{"compound": "Ge2Bi2SeTe4", "space_group": "Cm, no. 8", "method": "RPBE", "remark": "doubtful: the k-points may have missed a band edge, or a crossing of bands", "CBM effective mass [m₀]": 0.15}
{"compound": "PdPt5Ge3", "space_group": "Amm2", "system": "+5.4% shear strain between [100] and [001]", "method": "rVV10", "computed band-gap energy [eV]": 0.00}
{"compound": "HfTi3Si4", "space_group": "P21/m", "system": "+3% biaxial strain in the (001) plane", "method": "PBE", "distance from Si to its farthest first-shell neighbor [angstrom]": 2.871, "perpendicular strain ε_⊥ along the (001) normal [%]": -1.606}
{"compound": "MgCd2ZnS4", "space_group": "Pm, no. 6", "system": "biaxial ε_∥ = -1.2%, (001) plane", "method": "LDA", "CBM effective mass [m₀]": 0.16}
{"compound": "FePt2Pd", "space_group": "P4/mmm, no. 123", "method": "EAM (force field)", "remark": "not the ground state", "polycrystalline shear modulus in the Voigt-Reuss-Hill approximation [GPa]": 73.90, "VRH-averaged elastic modulus E [GPa]": 202.5, "C11 [GPa]": 319.7, "C12 [GPa]": 226.2, "C13 [GPa]": 230.0, "C33 [GPa]": 331.0}
{"compound": "Hf3WO8", "space_group": "P-4m2, no. 115", "method": "PET-OMat-S (machine-learned potential)", "polycrystalline shear modulus in the Voigt-Reuss-Hill approximation [GPa]": 96.32, "VRH-averaged elastic modulus E [GPa]": 246.6, "C11 [GPa]": 387.6, "C12 [GPa]": 215.5, "C13 [GPa]": 58.84, "C33 [GPa]": 302.6}
{"compound": "MgZn5O6", "space_group": "Cm, no. 8", "system": "+3.6% uniaxial deformation along [001]", "method": "HSE06@PBE", "computed direct gap E_g,dir [eV]": 2.723}
{"compound": "ScIn2AlO6", "space_group": "R3, no. 146", "system": "biaxial ε_∥ = +2.4%, (0001) plane", "method": "PBEsol", "volume [Å³/atom]": 11.6}
{"compound": "wurtzite AlP", "space_group": "P63mc", "method": "HSE06@PBE", "computed band-gap energy [eV]": 2.69, "experiment": "AlP (zincblende, F-43m): band gap = 2.52 eV (300 K, indirect)"}
{"compound": "Hf2TiVN4", "space_group": "Cmmm, no. 65", "method": "PBEsol", "a [angstrom]": 6.152, "lattice parameter b [angstrom]": 8.695, "lattice constant c [angstrom]": 3.085, "crystal density [g/cm3]": 10.30, "mean nearest-neighbour (NN) spacing [angstrom]": 2.171, "min. Hf–1NN distance [angstrom]": 2.174}
{"compound": "MnN2O6", "space_group": "Pa-3, no. 205", "system": "-2% uniaxial deformation along [111]", "method": "PBEsol", "remark": "doubtful", "CBM effective mass [m₀]": 2.05}
{"compound": "HgZn3Se2Te2", "space_group": "P3m1", "method": "PET-OMAD-S (machine-learned potential)", "remark": "without LO-TO splitting", "ω_max(Γ) [cm-1]": 214}
{"compound": "GaSb2BN4", "space_group": "Pmm2, no. 25", "method": "rev-vdW-DF2", "volume [Å³/atom]": 14.4}
{"compound": "KNbO3", "space_group": "Pm-3m", "method": "PBE0", "computed direct gap E_g,dir [eV]": 4.162}
{"compound": "D022 VAl3", "space_group": "I4/mmm", "method": "r2SCAN", "remark": "doubtful", "DOS near E_F (about ±0.2 eV) [states/eV per atom]": 0.158}
{"compound": "B1 silver bromide", "method": "PBE0@PBE", "computed direct gap E_g,dir [eV]": 4.255, "experiment": "AgBr (phase not stated): smallest direct gap = 4.44 eV (4.2 K, exciton peak plus binding energy, optical absorption)"}
{"compound": "Rb2ClBr", "space_group": "P4/mmm, no. 123", "system": "biaxial ε_∥ = +1.5%, (001) plane", "method": "PBE", "perpendicular strain ε_⊥ along the (001) normal [%]": -0.353}
{"compound": "dhcp palladium", "space_group": "P63/mmc, no. 194", "method": "PBEsol", "DOS near E_F (about ±0.2 eV) [states/eV per atom]": 2.159, "avg. Fermi velocity v_F [10⁵ m/s]": 2.385}
{"compound": "W2NbCrN4", "space_group": "P3m1", "system": "+2% biaxial strain in the (0001) plane", "method": "r2SCAN", "perpendicular strain ε_⊥ along the (0001) normal [%]": -1.011}
{"compound": "MgCdCl4", "system": "atomically thin sheet", "method": "PBEsol", "mean nearest-neighbour (NN) spacing [angstrom]": 2.536, "thickness between the outermost atoms [angstrom]": 2.930, "a [angstrom]": 3.709, "lattice parameter b [angstrom]": 12.91, "average nearest-neighbor distance at the 6-coordinate Cd site [angstrom]": 2.623}
{"compound": "Ag2ZnIn2S5", "space_group": "P3m1", "system": "+4.5% biaxial strain in the (0001) plane", "method": "PBE+D3(BJ)", "volume [Å³/atom]": 24.9}
{"compound": "Mo2SbS2", "space_group": "P21/m, no. 11", "system": "biaxial ε_∥ = -3%, (001) plane", "method": "PBEsol", "distance from S to its farthest first-shell neighbor [angstrom]": 2.539, "perpendicular strain ε_⊥ along the (001) normal [%]": 2.938}
{"compound": "ZrV4N5", "space_group": "I4/mmm, no. 139", "method": "r2SCAN", "DOS near E_F (about ±0.2 eV) [states/eV per atom]": 0.635}
{"compound": "InSbSeTe2", "system": "atomically thin sheet", "method": "HSE06@PBE", "remark": "doubtful", "electron affinity [eV]": 4.25}
{"compound": "Ni2PdCuSn4", "space_group": "P2/m, no. 10", "method": "SevenNet-l3i5 (machine-learned potential)", "E_form [eV/atom]": -0.26}
{"compound": "Ga4Se3S", "space_group": "R3m, no. 160", "system": "biaxial ε_∥ = +1.6%, (0001) plane", "method": "PBE+D3(BJ)", "strain energy [meV per atom]": 3.888, "⟨σ_∥⟩ (tension positive) [GPa]": 1.717}
{"compound": "TaB2", "space_group": "P6/mmm", "system": "on the lattice of VB2", "method": "LDA", "computed band-gap energy [eV]": 0.00, "experiment": "unstrained TaB2 (P6/mmm): band gap = 0 eV (metallic, no gap)"}
{"compound": "Sc2InAlN4", "space_group": "I-4m2, no. 119", "system": "biaxial ε_∥ = -0.8%, (100) plane", "method": "PBEsol", "strain energy [meV per atom]": 1.913, "⟨σ_∥⟩ (tension positive) [GPa]": -3.394}
{"compound": "SrCaTi2O6", "space_group": "I-42m", "method": "HSE06", "computed direct gap E_g,dir [eV]": 3.822}
{"compound": "CsOs2S6", "space_group": "Fd-3m, no. 227", "method": "PET-OMat-S (machine-learned potential)", "polycrystalline shear modulus in the Voigt-Reuss-Hill approximation [GPa]": 31.95, "VRH-averaged elastic modulus E [GPa]": 82.00, "C11 [GPa]": 102.4, "C12 [GPa]": 43.43, "C44 [GPa]": 33.69, "Poisson's ratio (Voigt–Reuss–Hill average)": 0.283}
{"compound": "Sc2BiAl3O9", "space_group": "Cmmm", "method": "PBE", "volume [Å³/atom]": 10.2}
{"compound": "MgCd3Zn2O6", "space_group": "Cm, no. 8", "system": "biaxial ε_∥ = -0.8%, (001) plane", "method": "r2SCAN", "computed direct gap E_g,dir [eV]": 0.724}